Crystal & System & Functional & Remark & Charge state with minimum formation energy at the GaAs VBM [e] & Stable defect charge state at EF = EC of GaAs [e] \\
\hline
interstitial H near the Al2O3–GaAs(001) interface (As-terminated GaAs) & 1.0 Å into the GaAs from interface 2, the lower As-terminated (001) face of GaAs against Al2O3, bonded to 1 As at charge +1, bonded to 1 As at charge -1 & HSE06 & one site in one model; shallow levels aren't counted & 1 & -1 \\
interstitial H near the HfO2–GaAs(001) interface (Ga-terminated GaAs) & 2.5 Å into the GaAs from interface 2, the lower cation-terminated (001) face of GaAs against HfO2, bonded to 1 As at charge +1, bonded to 1 Ga at charge -1 & HISS & one site in one model; shallow levels aren't counted; its depth differs with its charge & 1 & -1 \\